TaVN (space group #156) / HSE06 / density of electronic states g(E) within roughly 0.2 eV on either side of the Fermi level 0.374 states/eV per atom / ⟨v<sub>F</sub>⟩ 6.012 10⁵ m/s
MoMnGaC(11-20) surface (space group #164), 5.9 Å film / GGA-PBEsol / density of electronic states g(E) within roughly 0.2 eV on either side of the Fermi level 0.691 states/eV per atom / electron spin polarization in an energy window around E<sub>F</sub> -5.85 % / maximum local spin moment 2.358 Bohr magnetons